First-principles data

At the r2SCAN level, a neutral V_Y center (site 1 of 2) in As5SY6 in C2/m (36-atom cell) shows a mean radial shift ⟨Δr⟩ of the defect's first neighbours (negative if inward) of 0.049 Å and a displacement d_max of the most displaced host atom of 0.131 Å.
At the r2SCAN level, a neutral V_Ge center (5-fold site) in Ca2Cu4Ge3Pd in P-4m2 (30-atom cell) shows a mean radial shift ⟨Δr⟩ of the defect's first neighbours (negative if inward) of -0.437 Å and a displacement d_max of the most displaced host atom of 2.659 Å.
According to r2SCAN, a neutral B vacancy (6-fold site) in Ir2B3 in P63/mmc (70-atom cell) has a mean radial shift ⟨Δr⟩ of the defect's first neighbours (negative if inward) of 0.000 Å and a displacement d_max of the most displaced host atom of 0.037 Å.
According to r2SCAN, a neutral V_O center in Al2CuO4 in Fd-3m (28-atom cell) has a mean radial shift ⟨Δr⟩ of the defect's first neighbours (negative if inward) of 0.217 Å and a displacement d_max of the most displaced host atom of 0.260 Å.
At the r2SCAN level, a neutral V_O center (site 2 of 6) in ordered Mg0.5Zn0.5O in Pmm2 (32-atom cell) shows a mean radial shift ⟨Δr⟩ of the defect's first neighbours (negative if inward) of -0.148 Å and a displacement d_max of the most displaced host atom of 0.247 Å.
At the r2SCAN level, a neutral V_Zn center (next to 1 Au, 1 Sr and 12 Zn) in AuSrZn11 in P-1 (26-atom cell) shows a mean radial shift ⟨Δr⟩ of the defect's first neighbours (negative if inward) of -0.004 Å and a displacement d_max of the most displaced host atom of 0.105 Å.
At the r2SCAN level, a neutral Pd_P center in BaBiP2Pd4 in P4/mmm (32-atom cell) shows a mean radial shift ⟨Δr⟩ of the defect's first neighbours (negative if inward) of -0.115 Å and a displacement d_max of the most displaced host atom of 0.260 Å.
At the r2SCAN level, a neutral V_Ta center (6-fold site) in Si2Ta3 in P4/mbm (30-atom cell) shows a mean radial shift ⟨Δr⟩ of the defect's first neighbours (negative if inward) of -0.142 Å and a displacement d_max of the most displaced host atom of 0.198 Å.